Computed values

| crystal | space group | system | theory | remark | result |
|---|---|---|---|---|---|
| Na2PbMnCl6 | R3 | neutral missing sodium atom (VNa) (site 1 of 2), 30-atom cell | DD-RSH-CAM | - | computed largest gap near E_F 3.293 eV; computed E_LUMO − E_HOMO 2.408 eV; total magnetization of the cell 14 Bohr magnetons; highest spin moment of any atom 4.690 Bohr magnetons |
| CaTl2Br4 | C2/m | - | HSE06 | - | computed E_g 4.18 eV |
| InGa5PAs5 | Pm | Cd substituting for Ga (site 4 of 5), 1 in 10 | r²SCAN+D3(BJ) | - | substitutional energy 1.28 eV |
| Ta2Se | - | neutral missing tantalum atom (VTa) (14-fold site) in a sheet, 54-atom cell | PBEsol | - | density of states within about 0.4 eV of the Fermi energy 0.583 states/eV per atom |
| TiNi9Zn2 | P4/mmm | neutral missing zinc atom (VZn), 48-atom cell | PBEsol | doubtful | total magnetization of the cell 10.65 Bohr magnetons |
| YPdBi2 | P4/nmm | (100) surface, 4.6 Å film | vdW-DF3-opt2 | - | work function φ 4.27 eV |
| Nb2GaC | R-3m | neutral missing niobium atom (VNb), 28-atom cell | r²SCAN+rVV10 | - | density of states within about 0.4 eV of the Fermi energy 0.393 states/eV per atom |
| Ti4Pd4Zn | I4/mmm | (001) surface, 7.6 Å film | HSE06 | doubtful: it includes the strain energy of another functional's geometry | γ_surf 1.89 J/m² |
| AlB2-type TaB2 | - | aluminum replacing tantalum (AlTa), 5.56% Al | HISS | - | density of states within about 0.4 eV of the Fermi energy 0.260 states/eV per atom |
| LaPdSn | P31m | neutral palladium on the tin site (PdSn), 27-atom cell | PBEsol | - | density of states within about 0.4 eV of the Fermi energy 0.490 states/eV per atom |
| Hf3Ge | P1 | neutral missing hafnium atom (VHf) (next to 3 Ge and 10 Hf), 32-atom cell, Hf-rich | PET-OMAD-S (machine-learned potential) | - | defect formation energy 2.61 eV |
| KTlS | P21/m | - | PBEsol | - | lowest zone-center optical phonon frequency (negative if imaginary) 46.03 1/cm |
| Sc2S3 | Fddd | platinum replacing scandium (PtSc) (site 1 of 2), 1 in 16 | r²SCAN+D3(BJ) | - | substitutional energy 5.85 eV |
| ZrTiAs2Te2 | Imm2 | neutral zirconium on the titanium site (ZrTi), 30-atom cell | HSE06 | - | density of states within about 0.4 eV of the Fermi energy 0.143 states/eV per atom |
| Sr4In2Ga | R-3m | (10-11)-oriented surface, 14.3 Å film | BEEF-vdW | - | computed E_g 0.00 eV |
| ZrAuGa | - | (110) surface slab, about 13 Å thick, with In for the outermost Ga | PBEsol | - | mean NN distance 2.672 Å; vertical distance between the top and bottom atoms 11.33 Å; separation between a replacement atom and the closest atom in the rest of the thin film 2.746 Å |
| ZrRh2 | Pnma | - | HSEsol | - | computed E_g 0.00 eV |
| A15 Mo3Ge | Pm-3n | vanadium replacing molybdenum, 1 in 24 | HSE06 | - | density of states within about 0.4 eV of the Fermi energy 0.403 states/eV per atom |
| NbW3S7Se | P3m1 | - | rev-vdW-DF2 | - | density of states within about 0.4 eV of the Fermi energy 0.218 states/eV per atom |
| Sc2Se2Te | Immm | (100)-oriented surface, 5.9 Å film | HSEsol | doubtful: it includes the strain energy of another functional's geometry | γ_surf 1.04 J/m² |
| Y3ZnAl2 | P4/mmm | Ga substituting for Al, 1 in 8 | r²SCAN+rVV10 | - | density of states within about 0.4 eV of the Fermi energy 0.520 states/eV per atom |
| Ti5In3 | P63/mcm | - | r2SCAN | - | unit-cell parameter a 8.059 Å; cell parameter along the c axis 5.441 Å |
| Ti6Ga2C | Fm-3m | zinc replacing gallium (ZnGa), 1 in 8 | optPBE-vdW | - | density of states within about 0.4 eV of the Fermi energy 1.084 states/eV per atom; total magnetization of the cell 8.667 Bohr magnetons; highest spin moment of any atom 0.261 Bohr magnetons |
| YBiV2O8 | I-4m2 | - | PET-OMat-S+D3(BJ) (machine-learned potential) | - | incompressibility 127 GPa |